Computed values

Zr-Cu-In compound ZrCuIn (P6_3mc) by r²SCAN → interband ε_2 at 0.5 eV 9.8, interband ε_2 at 0.75 eV 36, interband ε_2 at 1 eV 26, interband ε_2 at 1.25 eV 28, interband ε_2 at 1.5 eV 27, interband ε_2 at 2 eV 18